First-principles data

* isolated Cu adatom on Cu(111) with in-surface Mn at a concentration of 1/4 ML: DFT-PBEsol (remark: the added element's arrangement is assumed) distance to the nearest Cu atom (at its lowest site) 2.35 Å, height above the clean surface's outermost atom (at its lowest site) 1.66 Å, Bader charge (at its lowest site) 0.00 e, magnitude of its Hirshfeld spin moment (at its lowest site) 0.00 μB